DFT results

The (110) surface plane of sodium cadmium arsenide (NaCdAs) in #216 (18.4 Å thick) was studied in DFT (LDA), where its work function equals 3.83 eV.
Within DFT-HSE06, the (110) surface plane of Ca3Pd2Ag intermetallic in #123 (10.0 Å thick) is found to have a density of states within about 0.2 eV of the Fermi level of 0.259 states/eV per atom.